Calculated properties

With r²SCAN, we obtain for an O atom (bonded to 1 In and 2 Ga; 3.92 Å from the defect) at an O vacancy holding one H (charge -1; as H on metal; the missing O was bonded to 1 In and 3 Ga; nearest metals In at 1.5 Å, Ga at 1.7 Å, Ga at 2.1 Å, Ga at 2.7 Å and Ga at 3.0 Å) in amorphous indium gallium oxide with an atomic In:Ga ratio of 1:1 (remark: such values missed their lab check; a learned potential made the glass; metals trap two of the electrons, and in HSE06 such forms are almost never as stable as charge +1; includes a lasting rearrangement of the glass; the sign means little, as η is near 1) a quadrupole coupling C_Q of ¹⁷O of 4.30 MHz and a field-gradient asymmetry η of 0.96.
Calculations on an O atom (bonded to 4 In; 2.56 Å from the defect) at an O vacancy (charge +2; the missing O was bonded to 4 In; nearest metals In at 2.2 Å, In at 2.4 Å, In at 2.6 Å, Ga at 2.7 Å and In at 2.8 Å) in In-Ga-Zn oxide (amorphous, 2:3:1 metal atomic ratio) with HSE06 on r2SCAN geometries (remark: such values missed their lab check; a learned potential made the glass) yield a quadrupole coupling C_Q of ¹⁷O of -2.79 MHz.
With LAK on r2SCAN geometries, we obtain for an O atom (bonded to 1 Ga and 2 Zn; 3.57 Å from the defect) at an O vacancy (charge +2; the missing O was bonded to 2 Ga and 1 Zn; nearest metals Ga at 2.0 Å, Ga at 2.1 Å, Zn at 2.5 Å, Ga at 3.6 Å and Zn at 3.7 Å) in amorphous gallium zinc oxide with an atomic Ga:Zn ratio of 5:1 (remark: such values missed their lab check; a learned potential made the glass) a quadrupole coupling C_Q of ¹⁷O of 4.72 MHz.
Calculations on an O atom (bonded to 1 In, 1 Ga and 1 Zn; 2.91 Å from the defect) at interstitial H (charge -1; as H on metal; nearest metals Zn at 1.7 Å, In at 2.0 Å, In at 2.8 Å, Zn at 3.1 Å and Ga at 3.4 Å) in In-Ga-Zn oxide (amorphous, 1:1:2 metal atomic ratio) with HSE06 on r2SCAN geometries (remark: such values missed their lab check; a learned potential made the glass; usually not the lowest form at this charge) yield a quadrupole coupling C_Q of ¹⁷O of 4.67 MHz.
Calculations on an O atom (bonded to 1 In and 3 Zn; 3.24 Å from the defect) at an O vacancy holding two H (charge 0; as two H on metals; the missing O was bonded to 4 Zn; nearest metals Zn at 1.7 Å, Zn at 2.0 Å, Zn at 2.5 Å, Zn at 3.1 Å and Zn at 3.4 Å) in amorphous In-Zn oxide (In:Zn = 1:3) with LAK on r2SCAN geometries (remark: such values missed their lab check; a learned potential made the glass; includes a lasting rearrangement of the glass) yield a quadrupole coupling C_Q of ¹⁷O of -1.85 MHz.
With LAK on r2SCAN geometries, we obtain for an O atom (bonded to 2 Ga and 1 Zn; 3.77 Å from the defect) at interstitial H (charge -1; as a hydroxyl; nearest metals Ga at 2.5 Å, Zn at 2.6 Å, Zn at 2.7 Å, Ga at 2.7 Å and Ga at 3.6 Å) in amorphous Ga-Zn oxide (Ga:Zn = 1:1) (remark: such values missed their lab check; a learned potential made the glass; metals trap two of the electrons; includes a lasting rearrangement of the glass) a quadrupole coupling C_Q of ¹⁷O of 5.31 MHz.
Calculations on an O atom (bonded to 3 Ga; 2.89 Å from the defect) at an O vacancy (charge +2; the missing O was bonded to 3 Ga; nearest metals Ga at 1.9 Å, Ga at 2.4 Å, Ga at 2.7 Å, Ga at 3.0 Å and Ga at 3.2 Å) in Ga2O3 with an amorphous structure with HSE06 on r2SCAN geometries (remark: such values missed their lab check; a learned potential made the glass) yield a quadrupole coupling C_Q of ¹⁷O of 6.33 MHz.
With r²SCAN, we obtain for an O atom (neighbours In at 2.05 Å (which has 5 O), In at 2.08 Å (5 O), In at 2.13 Å (6 O); 2.53 Å from the defect) at an O vacancy with one H 2.7 Å away (charge -1; as H on metal; the missing O was bonded to 1 Ga and 2 Zn; the metals nearest to the vacant site are Ga at 1.4 Å, Zn at 1.8 Å, Ga at 2.9 Å, Zn at 3.4 Å and Ga at 3.7 Å) in low-density a-InGaZnO4 (ρ = 5.53 g/cm³) (remark: such values missed their lab check; a learned potential made the glass; metals trap two of the electrons, and in HSE06 such forms are almost never as stable as charge +1) a quadrupole coupling C_Q of ¹⁷O of 5.53 MHz and a field-gradient asymmetry η of 0.33.